DFT results

At the ωB97M-V/C-PCM//B3LYP-D4 level, the reaction Si(OSiH₃)F₂-OSiH₃ + HF + H₃PO₄ (aq, Si-O cleavage, SiO₂ cluster model) (with 3 extra water molecules treated explicitly, 1 mol L⁻¹ preassembled etchant, via an associative pathway) (remark: this method missed its lab check) shows a free energy of the pre-reaction complex with respect to the isolated reactants at 25 °C of 41.7 kJ/mol, a free energy of the Si–F bond-forming transition state TS1 relative to the isolated reactants at 25 °C of 67.4 kJ/mol, a relative free energy ΔG of the adduct IM1 at 25 °C (separated reactants taken as zero) of 37.8 kJ/mol, a Gibbs energy ΔG of the 2nd intermediate (addition complex) relative to the infinitely separated reactants at 25 °C of 45.5 kJ/mol, a ΔG(TS3, Si–O cleavage) vs. separated reactants at 25 °C of 53.5 kJ/mol and a Gibbs energy ΔG of the post-reactive complex relative to the reactants at infinite separation (25 °C) of 46.6 kJ/mol.
According to PBE0-D3(BJ)/SMD//B3LYP-D4, the aqueous cleavage of the Si-O bond of Si(OSi(OH)3)2F-OSi(OH)3 (a cluster model of SiO2) by HF with H3O⁺ (with 3 extra water molecules treated explicitly, 1 mol L⁻¹ preassembled etchant, via an associative pathway) (remark: this method missed its lab check) has a free energy of the pre-reaction complex with respect to the isolated reactants at 25 °C of 13.5 kJ/mol, a Gibbs free energy of the first transition state (Si-F bond formation and H transfer) relative to the separated reactants at 25 °C of 67.8 kJ/mol, a ΔG(INT) vs. separated reactants (adduct, 25 °C) of 57.8 kJ/mol and a Gibbs energy ΔG of the post-reactive complex relative to the reactants at infinite separation (25 °C) of 22.3 kJ/mol.
At the PBE0-D3(BJ)/SMD//B3LYP-D4 level, the aqueous oxidation of the Si-Si bond of SiH(SiH3)2-SiH3 (a cluster model of silicon) by H2O2 with F⁻ (+3 explicit H2O, [preassociated etchant] = 1 M, stepwise oxidation) (remark: this method missed its lab check) shows a free energy of the pre-reaction complex with respect to the isolated reactants at 25 °C of 25.3 kJ/mol, a Gibbs free energy of the intermediate (bond intact) relative to the separated reactants at 25 °C of 71.6 kJ/mol, a ΔG(25 °C) for separated reactants → TS2 (Si–Si and O–O cleavage with Si–O formation and H transfer) of 94.8 kJ/mol and a Gibbs energy ΔG of the post-reactive complex relative to the reactants at infinite separation (25 °C) of -435.3 kJ/mol.
According to ωB97M-V/C-PCM//B3LYP-D4, the aqueous cleavage of the Ga-As bond of Ga(OH)2(H2O)-AsH2 (a cluster model of GaAs) by HBr (3 further explicit waters, etchant at 1 mol/L, its parts already together, a path on which the metal first binds the new group) (remark: this method missed its lab check; includes the metal's uptake of water; the metal may hold too few waters) has a free energy of the pre-reaction complex with respect to the isolated reactants at 25 °C of -34.4 kJ/mol, a free energy of the Ga–Br bond-forming transition state TS1 relative to the isolated reactants at 25 °C of -29.1 kJ/mol, a free-energy difference at 25 °C (first intermediate, with the bond intact and a non-water entering group attached to the metal, minus separated reactants) of -57.3 kJ/mol, a Gibbs free energy of the second transition state (H transfer) relative to the separated reactants at 25 °C of 33.4 kJ/mol, a ΔG of the second intermediate vs. separated reactants (bond intact, new ligand other than H2O on the metal, 25 °C) of 14.9 kJ/mol and a Gibbs energy ΔG of the post-reactive complex relative to the reactants at infinite separation (25 °C) of -35.0 kJ/mol.
According to LC-ωPBE-D3(BJ)/SMD//B3LYP-D4, hydrolysis of the Si–Ge bond in the SiGe cluster model SiH(SiH₃)₂-GeH₃ by H2O in aqueous solution (model with 3 extra explicit waters, reacting directly in pure water without forming an adduct) (remark: this method missed its lab check) has a free energy of the pre-reaction complex with respect to the isolated reactants at 25 °C of 22.6 kJ/mol, a free energy ΔG at 25 °C of the first activated complex, in which Si-O forms as Si-Ge breaks, taking the separated reactants as zero of 147.4 kJ/mol, a Gibbs energy of the first intermediate relative to the separated reactants (with the bond broken and a new group on the center, 25 °C) of 149.7 kJ/mol, a free energy of intermediate 2, with the bond cleaved and a new group on the centre, relative to the isolated reactants at 25 °C of 127.3 kJ/mol, a ΔG(separated reactants → TS3) at 25 °C with 2 H transfers in TS3 of 122.4 kJ/mol and a Gibbs energy ΔG of the post-reactive complex relative to the reactants at infinite separation (25 °C) of -13.3 kJ/mol.
At the LC-ωPBE-D3(BJ)/SMD//B3LYP-D4 level, Si–Ge bond oxidation in SiH₂(OH)-GeH₃ (SiGe model cluster) by aqueous HO₂⁻ (stepwise oxidative pathway, 1 M etchant, 3 added explicit waters) (remark: this method missed its lab check) shows a free energy of the pre-reaction complex with respect to the isolated reactants at 25 °C of -12.6 kJ/mol, a free energy of the Si–O bond-forming transition state TS1 relative to the isolated reactants at 25 °C of 26.1 kJ/mol, a ΔG(INT) vs. separated reactants (adduct, 25 °C) of -1.8 kJ/mol, a TS2 free energy at 25 °C referenced to infinitely separated reactants (Ge-O bond making, Si-Ge and O-O bond breaking, H transfer) of 39.9 kJ/mol and a Gibbs energy ΔG of the post-reactive complex relative to the reactants at infinite separation (25 °C) of -449.8 kJ/mol.
According to ωB97M-V/C-PCM//B3LYP-D4, aqueous-phase scission of the germanium–silicon bond in Ge(SiH₃)₃-SiH₃ (a molecular model for SiGe) by the HF₂⁻ ion (adduct-free direct pathway, 1 M etchant, 3 added explicit waters) (remark: this method missed its lab check) has a free energy of the pre-reaction complex with respect to the isolated reactants at 25 °C of 37.3 kJ/mol, a Gibbs energy of the transition state relative to the separated reactants (Si-F forms, Ge-F forms, Ge-Si breaks and H transfer, 25 °C) of 185.1 kJ/mol and a Gibbs energy ΔG of the post-reactive complex relative to the reactants at infinite separation (25 °C) of 42.8 kJ/mol.
At the r2SCAN-D4/SMD//B3LYP-D4 level, Si-Ge bond breaking by HF(aq) in SiGe modeled as a Si(GeH₃)₃-GeH₃ cluster (microsolvated by 3 extra waters, 1 mol/L etchant, associative route) (remark: this method missed its lab check) shows a free energy of the pre-reaction complex with respect to the isolated reactants at 25 °C of 27.8 kJ/mol, a relative Gibbs free energy of TS1 (Si-F bond forming and 2 H transfers, 25 °C, separated reactants set to zero) of 102.3 kJ/mol, a relative free energy ΔG of the adduct IM1 at 25 °C (separated reactants taken as zero) of 87.4 kJ/mol, a free energy of intermediate 2, with the bond cleaved and a new group on the centre, relative to the isolated reactants at 25 °C of 110.5 kJ/mol, a ΔG(separated reactants → TS3) at 25 °C with 2 H transfers in TS3 of 112.4 kJ/mol and a Gibbs energy ΔG of the post-reactive complex relative to the reactants at infinite separation (25 °C) of 1.0 kJ/mol.
At the ωB97M-V/SMD//B3LYP-D4 level, Ga-As bond breaking by H₂SO₄(aq) in GaAs modeled as a Ga(OH)₂(H₂O)-AsH₂ cluster (pathway with the new ligand coordinating to the metal first, 3 additional explicit waters, preformed etchant complex at 1 mol/L) (remark: this method missed its lab check; includes the metal's uptake of water; the metal may hold too few waters) shows a free energy of the pre-reaction complex with respect to the isolated reactants at 25 °C of -38.0 kJ/mol, a free energy of TS1 (H transfer) relative to isolated reactants at 25 °C of 21.4 kJ/mol, a Gibbs energy of the first intermediate relative to the separated reactants (with the bond whole and no new group other than water on the metal, 25 °C) of -7.4 kJ/mol, a ΔG‡(TS2) with respect to the separated reactants for Ga–O bond formation at 25 °C of -3.0 kJ/mol, a ΔG of the second intermediate vs. separated reactants (bond intact, new ligand other than H2O on the metal, 25 °C) of -36.0 kJ/mol and a ΔG(TS3, Ga–As cleavage) vs. separated reactants at 25 °C of -29.0 kJ/mol.
At the ωB97M-V/SMD//B3LYP-D4 level, the aqueous cleavage of the Ti-N bond of Ti(NH2)3-NHTi(NH2)3 (a cluster model of a nitrogen-rich nitride of Ti) by water (hydrolyzed in pure water, 3 more waters included explicitly) (remark: this method missed its lab check; includes the metal's uptake of water; the metal may hold too few waters; forms with a further bridge, which can be much lower, were left out) shows a free energy of the pre-reaction complex with respect to the isolated reactants at 25 °C of -334.5 kJ/mol, an activation free energy ΔG‡ for breaking the Ti-N bond at 25 °C (referenced to infinitely separated reactants) of -301.7 kJ/mol and a Gibbs energy ΔG of the post-reactive complex relative to the reactants at infinite separation (25 °C) of -369.9 kJ/mol.
At the ωB97M-V/SMD//B3LYP-D4 level, H₃PO₄-facilitated water attack on cluster-modeled SiO₂ (Si(OH)₂F-OSiH₃) with Si-O bond rupture in an aqueous medium (microsolvated by 3 extra waters, 1 mol/L etchant, associative route) (remark: this method missed its lab check) shows a free energy of the pre-reaction complex with respect to the isolated reactants at 25 °C of 30.3 kJ/mol, a free energy of the Si–O bond-forming transition state TS1 relative to the isolated reactants at 25 °C of 49.9 kJ/mol, a relative free energy ΔG of the adduct IM1 at 25 °C (separated reactants taken as zero) of 47.8 kJ/mol, a Gibbs free energy of the second transition state (H transfer) relative to the separated reactants at 25 °C of 51.7 kJ/mol, a Gibbs energy ΔG of the 2nd intermediate (addition complex) relative to the infinitely separated reactants at 25 °C of 50.2 kJ/mol and a ΔG‡ for H transfer via TS3 measured from the separated reactants at 25 °C of 55.8 kJ/mol.
According to LC-ωPBE-D3(BJ)/SMD//B3LYP-D4, the aqueous cleavage of the Si-H bond of Si(OSiH3)3-H (a cluster model of silicon's native oxide) by water (helped by HF) (microsolvated by 3 extra waters, 1 mol/L etchant, associative route) (remark: this method missed its lab check) has a free energy of the pre-reaction complex with respect to the isolated reactants at 25 °C of 38.0 kJ/mol, a relative Gibbs free energy of TS1 (Si-O bond forming and 2 H transfers, 25 °C, separated reactants set to zero) of 96.6 kJ/mol, a ΔG(INT) vs. separated reactants (adduct, 25 °C) of 91.9 kJ/mol, a relative Gibbs free energy of transition state 2 at 25 °C (Si–H bond cleavage plus 2 H transfers, separated reactants = 0) of 113.4 kJ/mol and a Gibbs energy ΔG of the post-reactive complex relative to the reactants at infinite separation (25 °C) of -51.1 kJ/mol.
At the PBE0-D3(BJ)/SMD//B3LYP-D4 level, Si-Ge bond breaking by HF(aq) in SiGe modeled as a Si(GeH₃)F₂-GeH₃ cluster (microsolvated by 3 extra waters, 1 mol/L etchant, associative route) (remark: this method missed its lab check) shows a free energy of the pre-reaction complex with respect to the isolated reactants at 25 °C of 34.6 kJ/mol, a Gibbs free energy of the first transition state (Si-F bond formation and H transfer) relative to the separated reactants at 25 °C of 33.6 kJ/mol, a relative free energy ΔG of the adduct IM1 at 25 °C (separated reactants taken as zero) of 22.3 kJ/mol, a Gibbs free energy of TS2 (Si–Ge bond cleavage) relative to the separated reactants at 25 °C of 66.1 kJ/mol, a free energy of intermediate 2, with the bond cleaved and a new group on the centre, relative to the isolated reactants at 25 °C of 64.4 kJ/mol and a Gibbs energy ΔG of the post-reactive complex relative to the reactants at infinite separation (25 °C) of -58.2 kJ/mol.
At the LC-ωPBE-D3(BJ)/SMD//B3LYP-D4 level, OH⁻ attack on Ge(SiH₃)₃–H (molecular model of SiGe) in water with rupture of the Ge–H bond (adduct-free direct pathway, 1 M etchant, 3 added explicit waters) (remark: this method missed its lab check) shows a free energy of the pre-reaction complex with respect to the isolated reactants at 25 °C of 35.3 kJ/mol, a Gibbs energy of the transition state relative to the separated reactants (2 Ge-O bonds form, Ge-H breaks and H transfer, 25 °C) of 130.2 kJ/mol and a Gibbs energy ΔG of the post-reactive complex relative to the reactants at infinite separation (25 °C) of 34.5 kJ/mol.
At the ωB97M-V/C-PCM//B3LYP-D4 level, the aqueous cleavage of the Si-O bond of Si(C3H7)(OH)2-OSiH3 (a cluster model of a low-k film or a silane's monolayer) by HF (microsolvated by 3 extra waters, 1 mol/L etchant, associative route) (remark: this method missed its lab check) shows a free energy of the pre-reaction complex with respect to the isolated reactants at 25 °C of 24.1 kJ/mol, a Gibbs free energy of the first transition state (Si-F bond formation and H transfer) relative to the separated reactants at 25 °C of 74.1 kJ/mol, a relative free energy ΔG of the adduct IM1 at 25 °C (separated reactants taken as zero) of 66.5 kJ/mol, a Gibbs energy ΔG of the 2nd intermediate (addition complex) relative to the infinitely separated reactants at 25 °C of 44.3 kJ/mol and a Gibbs energy ΔG of the post-reactive complex relative to the reactants at infinite separation (25 °C) of 10.8 kJ/mol.
According to ωB97M-V/SMD//B3LYP-D4, the aqueous cleavage of the Si-N bond of Si(OPO(OH)2)(OH)2-NHSiH3 (a cluster model of nitride in phosphoric acid) by HF with H3O⁺ (with 3 extra water molecules treated explicitly, 1 mol L⁻¹ preassembled etchant, via an associative pathway) (remark: this method missed its lab check) has a free energy of the pre-reaction complex with respect to the isolated reactants at 25 °C of 1.3 kJ/mol, a Gibbs free energy of the first transition state (Si-F bond formation and H transfer) relative to the separated reactants at 25 °C of 3.0 kJ/mol, a ΔG(INT) vs. separated reactants (adduct, 25 °C) of -44.8 kJ/mol, a Gibbs free energy of TS2 (Si–N bond cleavage) relative to the separated reactants at 25 °C of -29.0 kJ/mol and a Gibbs energy ΔG of the post-reactive complex relative to the reactants at infinite separation (25 °C) of -88.6 kJ/mol.
According to PBE0-D3(BJ)/SMD//B3LYP-D4, Si-H bond oxidation by aqueous HO₂⁻ (SiGe cluster model SiH(GeH₃)F-H) (stepwise oxidative pathway, 1 M etchant, 3 added explicit waters) (remark: this method missed its lab check) has a free energy of the pre-reaction complex with respect to the isolated reactants at 25 °C of 22.3 kJ/mol, a ΔG(INT) vs. separated reactants (adduct, 25 °C) of -33.3 kJ/mol, a G(TS2) − G(separated reactants) for H–O bond making, Si–H and O–O bond breaking and H transfer at 25 °C of 21.2 kJ/mol and a Gibbs energy ΔG of the post-reactive complex relative to the reactants at infinite separation (25 °C) of -455.6 kJ/mol.
According to ωB97M-V/C-PCM//B3LYP-D4, the reaction of HF(aq) with the low-k SiOCH model cluster Si(CH₃)₃-OH that cleaves the Si–O bond (adduct-free direct pathway, 1 M etchant, 3 added explicit waters) (remark: this method missed its lab check) has a free energy of the pre-reaction complex with respect to the isolated reactants at 25 °C of 24.8 kJ/mol, a Gibbs free energy of the transition state (Si–F formation, Si–O cleavage) relative to the separated reactants at 25 °C of 119.3 kJ/mol and a Gibbs energy ΔG of the post-reactive complex relative to the reactants at infinite separation (25 °C) of 5.8 kJ/mol.
According to r2SCAN-D4/SMD//B3LYP-D4, the aqueous cleavage of the Si-O bond of Si(OH)2-O in the ring Si(OH)2O(SiH2O) (a cluster model of strained SiO2) by water (3 additional explicit water molecules, pure water, associative mechanism) (remark: this method missed its lab check) has a free energy of the pre-reaction complex with respect to the isolated reactants at 25 °C of 2.3 kJ/mol, a free energy of the Si–O bond-forming transition state TS1 relative to the isolated reactants at 25 °C of 18.3 kJ/mol, a relative free energy ΔG of the adduct IM1 at 25 °C (separated reactants taken as zero) of -2.4 kJ/mol, a Gibbs energy ΔG of the 2nd intermediate (addition complex) relative to the infinitely separated reactants at 25 °C of 7.4 kJ/mol, a ΔG(TS3, Si–O cleavage) vs. separated reactants at 25 °C of 18.8 kJ/mol and a Gibbs energy ΔG of the post-reactive complex relative to the reactants at infinite separation (25 °C) of -94.0 kJ/mol.
According to LC-ωPBE-D3(BJ)/SMD//B3LYP-D4, the aqueous cleavage of the Si-N bond of Si(NH2)3-NHSiH3 (a cluster model of silicon nitride) by two HF (3 further explicit waters, etchant at 1 mol/L, its parts already together, associative path) (remark: this method missed its lab check) has a free energy of the pre-reaction complex with respect to the isolated reactants at 25 °C of -13.1 kJ/mol, a free energy of the Si–F bond-forming transition state TS1 relative to the isolated reactants at 25 °C of 5.8 kJ/mol, a relative free energy ΔG of the adduct IM1 at 25 °C (separated reactants taken as zero) of -53.5 kJ/mol, a Gibbs free energy change from the isolated reactants to the second transition state (involving 2 H transfers) at 25 °C of -49.1 kJ/mol, a Gibbs energy ΔG of the 2nd intermediate (addition complex) relative to the infinitely separated reactants at 25 °C of -82.0 kJ/mol and a ΔG(isolated reactants → TS3) at 25 °C with the Si-F bond forming in TS3 of -56.9 kJ/mol.
According to r2SCAN-D4/SMD//B3LYP-D4, Si(OSiH₃)(SiH₃)₂-H + HF(aq) (Si–H cleavage, Si native oxide cluster model) (microsolvated by 3 extra waters, 1 mol/L etchant, associative route) (remark: this method missed its lab check) has a free energy of the pre-reaction complex with respect to the isolated reactants at 25 °C of 30.7 kJ/mol, a relative Gibbs free energy of TS1 (Si-F bond forming and 2 H transfers, 25 °C, separated reactants set to zero) of 47.2 kJ/mol, a ΔG(INT) vs. separated reactants (adduct, 25 °C) of 43.4 kJ/mol, a ΔG(separated reactants → TS2) for Si–H bond cleavage with transfer of H at 25 °C of 57.1 kJ/mol and a Gibbs energy ΔG of the post-reactive complex relative to the reactants at infinite separation (25 °C) of -49.2 kJ/mol.
At the LC-ωPBE-D3(BJ)/SMD//B3LYP-D4 level, the attack of HF(aq) that breaks the Si–N bond of Si(OH)₃-NHSi(OH)₃ (a cluster representing silicon nitride) (microsolvated by 3 extra waters, 1 mol/L etchant, associative route) (remark: this method missed its lab check) shows a free energy of the pre-reaction complex with respect to the isolated reactants at 25 °C of 20.7 kJ/mol, a free energy of the Si–F bond-forming transition state TS1 relative to the isolated reactants at 25 °C of 45.3 kJ/mol, a ΔG(INT) vs. separated reactants (adduct, 25 °C) of -12.7 kJ/mol, a Gibbs free energy of TS2 (Si–N bond cleavage) relative to the separated reactants at 25 °C of -1.8 kJ/mol and a Gibbs energy ΔG of the post-reactive complex relative to the reactants at infinite separation (25 °C) of -36.0 kJ/mol.
According to ωB97M-V/C-PCM//B3LYP-D4, the aqueous cleavage of the Si-H bond of Si(BH3⁻)(SiH3)(OH)-H (a cluster model of silicon with boron) by F⁻ (3 further explicit waters, etchant at 1 mol/L, associative path) (remark: this method missed its lab check; continuum solvation is poor at so high a charge) has a free energy of the pre-reaction complex with respect to the isolated reactants at 25 °C of 27.7 kJ/mol, a free energy of the Si–F bond-forming transition state TS1 relative to the isolated reactants at 25 °C of 108.4 kJ/mol, a ΔG(INT) vs. separated reactants (adduct, 25 °C) of 94.8 kJ/mol, a relative Gibbs free energy of transition state 2 at 25 °C (Si–H bond cleavage plus 2 H transfers, separated reactants = 0) of 97.5 kJ/mol and a Gibbs energy ΔG of the post-reactive complex relative to the reactants at infinite separation (25 °C) of -29.7 kJ/mol.
At the ωB97M-V/SMD//B3LYP-D4 level, the aqueous cleavage of the Si-O bond of Si(OH)2F-OSi(OH)3 (a cluster model of SiO2) by OH⁻ with N(CH3)4⁺ (3 further explicit waters, etchant at 1 mol/L, its parts already together, associative path) (remark: this method missed its lab check) shows a free energy of the pre-reaction complex with respect to the isolated reactants at 25 °C of -47.1 kJ/mol, a Gibbs free energy of the first transition state (Si-O bond formation and H transfer) relative to the separated reactants at 25 °C of -8.9 kJ/mol, a ΔG(INT) vs. separated reactants (adduct, 25 °C) of -45.9 kJ/mol, a Gibbs free energy of TS2 (Si–O bond cleavage) relative to the separated reactants at 25 °C of -4.0 kJ/mol and a Gibbs energy ΔG of the post-reactive complex relative to the reactants at infinite separation (25 °C) of -30.7 kJ/mol.
At the DLPNO-CCSD(T)/CBS//B3LYP-D4 plus ωB97M-V/SMD solvation level, the aqueous cleavage of the Si-Si bond of Si(SiH3)2(OH)-SiH3 (a cluster model of silicon) by water (no further explicit waters, etchant at 1 mol/L, direct path with no adduct) (remark: this method missed its lab check; a structure keeps a stray imaginary mode) shows a free energy of the pre-reaction complex with respect to the isolated reactants at 25 °C of 8.9 kJ/mol.
According to LC-ωPBE-D3(BJ)/SMD//B3LYP-D4, Ge(OSiH₃)₂(SiH₃)-SiH₃ + HF₂⁻(aq) (Ge–Si cleavage, cluster model of SiGe under native oxide) (microsolvated by 3 extra waters, 1 mol/L etchant, associative route) (remark: this method missed its lab check) has a free energy of the pre-reaction complex with respect to the isolated reactants at 25 °C of 29.5 kJ/mol, a relative free energy ΔG of the adduct IM1 at 25 °C (separated reactants taken as zero) of 36.6 kJ/mol, a free energy of intermediate 2, with the bond cleaved and a new group on the centre, relative to the isolated reactants at 25 °C of 148.1 kJ/mol and a Gibbs energy ΔG of the post-reactive complex relative to the reactants at infinite separation (25 °C) of -15.8 kJ/mol.
According to ωB97M-V/SMD//B3LYP-D4, In-Sb bond breaking by HCl(aq) in InSb modeled as an In(OH)₂(H₂O)-SbH₂ cluster (pathway with the new ligand coordinating to the metal first, 3 additional explicit waters, preformed etchant complex at 1 mol/L) (remark: this method missed its lab check; includes the metal's uptake of water; the metal may hold too few waters) has a free energy of the pre-reaction complex with respect to the isolated reactants at 25 °C of -52.9 kJ/mol, a free energy of the In–Cl bond-forming transition state TS1 relative to the isolated reactants at 25 °C of -40.7 kJ/mol, a free-energy difference at 25 °C (first intermediate, with the bond intact and a non-water entering group attached to the metal, minus separated reactants) of -76.6 kJ/mol, a Gibbs free energy change from the isolated reactants to the second transition state (involving 3 H transfers) at 25 °C of 56.8 kJ/mol, a ΔG of the second intermediate vs. separated reactants (bond intact, new ligand other than H2O on the metal, 25 °C) of 1.7 kJ/mol and a Gibbs energy ΔG of the post-reactive complex relative to the reactants at infinite separation (25 °C) of -12.9 kJ/mol.
According to PBE0-D3(BJ)/SMD//B3LYP-D4, the aqueous cleavage of the Si-N bond of Si(OH)2-NH in the ring Si(OH)2NH(SiH2NH)2 (a cluster model of silicon nitride) by HF with H3O⁺ (with 3 extra water molecules treated explicitly, 1 mol L⁻¹ preassembled etchant, via an associative pathway) (remark: this method missed its lab check) has a free energy of the pre-reaction complex with respect to the isolated reactants at 25 °C of 2.0 kJ/mol, a free energy of the Si–F bond-forming transition state TS1 relative to the isolated reactants at 25 °C of 25.2 kJ/mol, a relative free energy ΔG of the adduct IM1 at 25 °C (separated reactants taken as zero) of -16.3 kJ/mol, a Gibbs free energy of the second transition state (H transfer) relative to the separated reactants at 25 °C of -16.1 kJ/mol, a Gibbs energy ΔG of the 2nd intermediate (addition complex) relative to the infinitely separated reactants at 25 °C of -24.9 kJ/mol and a Gibbs energy ΔG of the post-reactive complex relative to the reactants at infinite separation (25 °C) of -81.7 kJ/mol.
According to DLPNO-CCSD(T)/CBS//B3LYP-D4 plus ωB97M-V/SMD solvation, the aqueous cleavage of the Si-F bond of Si(OH)F2-F by water (helped by HF) (3 further explicit waters, etchant at 1 mol/L, associative path) (remark: this method missed its lab check) has a free energy of the pre-reaction complex with respect to the isolated reactants at 25 °C of 38.0 kJ/mol, a relative free energy ΔG of the adduct IM1 at 25 °C (separated reactants taken as zero) of 20.7 kJ/mol, a Gibbs energy ΔG of the 2nd intermediate (addition complex) relative to the infinitely separated reactants at 25 °C of 26.4 kJ/mol, a G_rel of TS3 (breaking Si···F bond, 3 H transfers, zero at separated reactants, 25 °C) of 56.9 kJ/mol and a Gibbs energy ΔG of the post-reactive complex relative to the reactants at infinite separation (25 °C) of 31.8 kJ/mol.
According to LC-ωPBE-D3(BJ)/SMD//B3LYP-D4, the attack of H₃PO₄ on Si(OH)₃-OGa(OH)₂(H₂O) (a cluster representing gallium silicate) that breaks the Si–O bond in water (microsolvated by 3 extra waters, 1 mol/L etchant, associative route) (remark: this method missed its lab check; includes the metal's uptake of water; the metal may hold too few waters; forms with a further bridge, which can be much lower, were left out) has a free energy of the pre-reaction complex with respect to the isolated reactants at 25 °C of -16.2 kJ/mol, a relative Gibbs free energy of TS1 (Si-O bond forming and 2 H transfers, 25 °C, separated reactants set to zero) of 39.6 kJ/mol, a ΔG(INT) vs. separated reactants (adduct, 25 °C) of 25.9 kJ/mol and a Gibbs energy ΔG of the post-reactive complex relative to the reactants at infinite separation (25 °C) of -6.7 kJ/mol.
According to ωB97M-V/C-PCM//B3LYP-D4, the aqueous cleavage of the Si-N bond of Si(OH)2-NH in the ring Si(OH)2NH(SiH2NH)3 (a cluster model of silicon nitride) by HF with H3O⁺ (with 3 extra water molecules treated explicitly, 1 mol L⁻¹ preassembled etchant, via an associative pathway) (remark: this method missed its lab check) has a free energy of the pre-reaction complex with respect to the isolated reactants at 25 °C of 1.4 kJ/mol, a Gibbs free energy of the first transition state (Si-F bond formation and H transfer) relative to the separated reactants at 25 °C of 24.8 kJ/mol, a ΔG(INT) vs. separated reactants (adduct, 25 °C) of -25.5 kJ/mol, a Gibbs free energy of TS2 (Si–N bond cleavage) relative to the separated reactants at 25 °C of -14.4 kJ/mol and a Gibbs energy ΔG of the post-reactive complex relative to the reactants at infinite separation (25 °C) of -85.4 kJ/mol.
According to ωB97M-V/SMD//B3LYP-D4, HF-facilitated water attack on cluster-modeled SiO₂ (Si(OSiH₃)₂(OH)-OSiH₃) with Si-O bond rupture in an aqueous medium (microsolvated by 3 extra waters, 1 mol/L etchant, associative route) (remark: this method missed its lab check) has a free energy of the pre-reaction complex with respect to the isolated reactants at 25 °C of 28.0 kJ/mol, a free energy of the Si–O bond-forming transition state TS1 relative to the isolated reactants at 25 °C of 61.3 kJ/mol, a ΔG(INT) vs. separated reactants (adduct, 25 °C) of 59.9 kJ/mol, a Gibbs energy change from the separated reactants to transition state 2 (Si–O bond scission accompanied by 2 hydrogen transfers) at 25 °C of 87.3 kJ/mol and a Gibbs energy ΔG of the post-reactive complex relative to the reactants at infinite separation (25 °C) of 43.5 kJ/mol.